| Compound | Space group | Method | Distance from yttrium to the closest atom in its first coordination shell [Å] | First-shell Y bond distance (max.) [Å] |
|---|---|---|---|---|
| Y4Co2Sn5 | C2/m | r2SCAN | 3.044 | 3.933 |
| Mg3Y4Co2 | P2/m | r2SCAN | 2.679 | 2.904 |
| LaYTa2O8 | P2 | HSE06 | 2.284 | 2.647 |